Computed values

PBEsol ΔSCF on r2SCAN+rVV10 geometries gives a surface Ti atom (bonded to 5 N, and to F of the adsorbate; 0.1 Å below the adsorbate-free surface's top heavy atom; one of 4 alike) beside intact adsorbed SiF4 on clean TiN(100) slab (θ = 0.86 nm⁻²) (remark: its lab check passed, but had no case like this) a Ti 2p3/2 chemical shift referenced to the substrate's own Ti 2p3/2 line of 0.05 eV. RPBE ΔSCF on r2SCAN+rVV10 geometries predicts that a surface Ti atom (bonded to 8 Si, and to Cl of the adsorbate; 0.1 Å above the adsorbate-free surface's top heavy atom; one of 2 alike) beside intact adsorbed ZrCl4 on clean C54-TiSi2(001) (θ = 0.64 nm⁻²) (remark: its lab check passed, but had no case like this; the thin slab distorts; the surface is metastable, as it has a lower form; partly dissociated, with a bond stretched by over 18%) has a Ti 2p3/2 chemical shift referenced to the substrate's own Ti 2p3/2 line of 0.69 eV.